Simulation summary

Within r²SCAN, Ca$_{2}$PN$_{3}$ (001) (space group Cmce) (11.2 Å slab) is found to have a computed band gap of 2.93 eV.
Sb2Te2O7 (space group C2/m) was studied in HSE06, where its computed band gap equals 3.52 eV.